{"formula": "orthorhombic Sc2ZnGa5", "sg": "Pbam", "xc": "r²SCAN", "theoretical band gap [eV]": 0.00}
{"formula": "CuPt-ordered Ga2AsP", "xc": "Boltzmann equation in r²SCAN+rVV10", "relative coherence contribution to the lattice thermal conductivity at 300 K (BTE, r2SCAN) [%]": 0.00, "κ_L,max/κ_L,min at 300 K (r2SCAN, BTE)": 1.09, "lattice thermal conductivity along the least conductive direction at 300 K (BTE, r2SCAN) [W/m·K]": 40.50, "mean relative spectral width of the phonon modes at 300 K from Boltzmann transport theory at the r²SCAN level [%]": 0.60, "direction-averaged lattice thermal conductivity κ_L at 300 K from dispersion-corrected r2SCAN [W/m·K]": 43.0, "measured": "GaP0.5As0.5 (alloy, F-43m): thermal conductivity = 14 W/(m K) (polycrystal, 273 K, Te-, Se- or Si-doped, n = 2-4e18 cm-3)"}
{"formula": "rhombohedral Ca3LaIn4", "sg": "R-3m", "xc": "anisotropic Eliashberg theory in PBEsol", "superconducting transition temperature from anisotropic Eliashberg theory [K]": 0.6}
{"formula": "orthorhombic TaW3", "sg": "Immm", "xc": "r²SCAN+rVV10", "intermediate-to-maximum principal plasma frequency ratio": 0.99, "solar-weighted absorptance of a planar surface [%]": 37, "luminous transmittance in daylight (10 nm film) [%]": 20, "LSPR quality factor −ε′/ε″ (λ = 1064 nm)": 0.30, "reflectance at 1064 nm [%]": 68, "difference in %R between polarizations (λ = 1064 nm) [points]": 3}